{"compound": "Ba3PdO4", "space_group": "I4/mmm", "method": "r2SCAN+rVV10", "bulk modulus B [GPa]": 93}
{"compound": "GaSc3B", "space_group": "Pm-3m, #221", "method": "GGA-PBEsol", "magnetization M [μB per atom]": 0.00}